First-principles data

We ran r²SCAN on the (100) surface of ScNi3B (Pm-3m) (no spin) (remark: perhaps lowered by a distortion) and found that its surface energy is 1.88 J/m².
When the (001) surface of CuZnGaS3 (P21) is calculated with r²SCAN, the surface energy is 0.48 J/m².
We ran r2SCAN+rVV10 on the (001) surface of PdS2O7 (P-4n2) and found that its surface energy is 0.34 J/m².
When the (100) CNCl surface (No. 59) is calculated with r2SCAN+rVV10, the surface energy is 0.12 J/m².
When the (011) Mn₃Te₂Cl₄ surface (No. 58) is calculated with r2SCAN+rVV10, the surface energy is 0.32 J/m².
When the (112) surface of DyMo2Fe10 (Immm) is calculated with r²SCAN, the surface energy is 2.41 J/m².
When the (01-12) surface of SnSb4Se4 (P-3m1) is calculated with r2SCAN+rVV10, the surface energy is 0.49 J/m².
We ran r²SCAN on the (010) CdZn₂S₃ surface (No. 9) and found that its surface energy is 0.50 J/m².
We ran r²SCAN on the (110) La₈Fe₄Ti₄SiAs₃N₁₂ surface (No. 99) and found that its surface energy is 1.34 J/m².
When the (1-10) surface of Sr4Ca4Ti3Ge5O24 (P1) is calculated with r²SCAN, the surface energy is 1.30 J/m².
We ran r²SCAN on the (213̄0) Li₂NiN surface (No. 164) and found that its surface energy is 0.69 J/m².
We ran r²SCAN on the (101̄1) ZrNb₃Fe₈ surface (No. 156) and found that its surface energy is 2.64 J/m².
We ran r²SCAN on the (112̄2) YHg₂ surface (No. 191) and found that its surface energy is 0.89 J/m².
When the (131̄) LaTh₂Sb₃Te surface (No. 9) is calculated with r2SCAN+rVV10 (remark: may be polar), the surface energy is 1.05 J/m².
When the (001) surface of LaFe2Si2 (I4/mmm) (no spin) is calculated with GGA-PBEsol, the surface energy is 1.59 J/m².
When the (110) Sc₂Cr₃S₁₂ surface (No. 12) is calculated with r²SCAN (remark: may be polar), the surface energy is 0.42 J/m².
We ran r²SCAN on the (110) ScZrTa₃C₅ surface (No. 107) and found that its surface energy is 1.51 J/m².
When the (101̄2) TiGeSb₂S₆ surface (No. 182) is calculated with r2SCAN+rVV10 (remark: perhaps lowered by a distortion), the surface energy is 0.24 J/m².
When the (211) YAlB₄ surface (No. 55) is calculated with r²SCAN, the surface energy is 1.98 J/m².
We ran r²SCAN on the (114) Co₅AlSi₂ surface (No. 71) and found that its surface energy is 1.98 J/m².
When the (011̄2) Fe₈Al surface (No. 148) is calculated with r²SCAN, the surface energy is 2.50 J/m².
When the (311) surface of YPtAuCd (F-43m) is calculated with r2SCAN+rVV10, the surface energy is 1.42 J/m².
When the (331) surface of PrCd3 (Fm-3m) is calculated with GGA-PBEsol, the surface energy is 0.94 J/m².
When the (112) Na₃BI₆ surface (No. 12) is calculated with r²SCAN, the surface energy is 0.08 J/m².